We ran DD-PBE0 on HSE06 geometries on Al on Zr's site next to La on Zr's site in monoclinic ZrO2 in P21/c (charge -1, spin 1/2, about C1 symmetry, nucleus: Zr with 7 O at 2.03 to 2.36 Å, 2.15 Å from the atom with the most spin) (remark: this charge is never the stable one; the isotropic part is numerically unsure by about 3 MHz; the isotropic part lacks core polarization) and found that its isotropic ⁹¹Zr hyperfine coupling a is 13.5 MHz.